Computed values

compound & symmetry & case & lab value & theory & remark & result \\
\hline
cubic UHf₃C₄ & Pm-3m, no. 221 & - & - & PBEsol & - & shear modulus 149 GPa; Young's modulus 371 GPa \\
Hf7OsO16 & P1 & - & - & r2SCAN & - & volume 11.0 Å³ per atom \\
Ba3Ca4H12BrCl & P-6 & - & - & the study of doping limits (r2SCAN, against HSE06's band edges) & - & p-type doping limit above the valence-band top 2.99 eV; n-type doping limit below the conduction-band bottom 0.46 eV \\
Zr2Al4C5 & R-3m & - & - & r2SCAN & - & shear modulus 138 GPa; Young's modulus 334 GPa \\
cubic Ba₁₅Ca₈Mo₈O₄₈ & F-43m, no. 216 & - & - & r2SCAN & - & net magnetic moment 0.03 μB per atom \\
Y2InN & Cmcm & - & - & r2SCAN & - & volume 20.5 Å³ per atom \\
NiAs2O4 & P42/mbc & - & - & r2SCAN+U+rVV10 & - & volume 13.5 Å³ per atom \\
trigonal Zr₄Al₄C₇ & P-3m1, no. 164 & rich: C & - & r2SCAN & - & surface energy of the lowest termination of the easiest face at the C-rich limit 1.19 J/m²; work function of the lowest termination of the easiest face at the C-rich limit 4.30 eV \\
monoclinic TiAs₂O₇ & P2₁/c, no. 14 & - & - & HSE06 & - & calculated band gap 4.86 eV \\
CuZn2ScO4 & P-3m1 & - & - & r2SCAN+rVV10 & - & volume 12.1 Å³ per atom \\
monoclinic LiSrYMg₃N₄ & Pc, no. 7 & - & - & r2SCAN & - & formation energy -1.00 eV per atom \\
tetragonal CoPt₂Cu & P4/mmm, no. 123 & - & - & r2SCAN & - & volume 13.5 Å³ per atom \\
zinc-blende BP & - & - & band gap = 2.1 eV (zincblende, 300 K) & GW (G0W0 from r2SCAN) & - & calculated band gap 2.14 eV \\
monoclinic InHf₃S₆ & C2/m, no. 12 & - & - & r2SCAN+rVV10 & - & mean surface energy of the equilibrium shape 0.36 J/m²; share of the equilibrium shape on its main form of face 62 %; flatness of the equilibrium shape 3.52; elongation of the equilibrium shape 1; sphericity of the equilibrium shape 0.71; formation energy of a 5 nm particle -1.490 eV per atom \\
tetragonal Ba₄Y₂O₅ & P4/mmm, no. 123 & - & - & r2SCAN+rVV10 & the magnetic order is undecided & largest atomic moment 0.39 μB; magnetisation 0.04 T; size of the spin polarisation at Fermi level 28 % \\
InAsO4 & C2/m & - & InAsO4 (phase not stated): formation enthalpy = -233.8 kcal/mol (298 K) & r2SCAN+rVV10 & - & formation energy -1.58 eV per atom \\
monoclinic La₂Tm₃Ru₂ (100) surface & C2/c, no. 15 & - & - & PBEsol & - & surface energy 1.07 J/m² \\
monoclinic Tl₃In(PO₄)₄ & P2/m, no. 10 & - & - & HSE06 & - & calculated band gap with spin-orbit coupling 2.90 eV \\
rhombohedral Zr₂Be₁₇ (01-12) surface & R-3m, no. 166 & - & - & r2SCAN+rVV10 & - & surface energy 2.99 J/m² \\
LuTa5C6 & C2/m & (10-1) surface & - & r2SCAN & - & work function 3.29 eV \\
NaCaBiMoO6 & Pna21 & - & - & r2SCAN & - & bulk modulus 43 GPa \\
monoclinic Zn₁₂As₇Te₂ (112) surface & C2/m, no. 12 & - & - & PBEsol & - & work function 4.98 eV \\
Dy3CdO2(BH4)2Br3F2 & P3 & - & - & r2SCAN+rVV10 & 4f moments left out & net magnetic moment 0.00 μB per atom \\
CaAl2ThO6 & Pmn21 & - & - & HSE06 & - & calculated band gap 6.86 eV \\